Calculated properties

When Pt on the Ti site in rutile (titanium(IV) oxide) (charge +2, spin 1, about C1 symmetry, nucleus: Ti with 6 O at 1.81 to 2.14 Å, 2.14 Å from the atom with the most spin, mean of 2 alike) is calculated with DD-PBE0 on HSE06 geometries (remark: not checked against measurements), the quadrupole coupling eQVzz/h of ⁴⁷Ti is -21.8 MHz.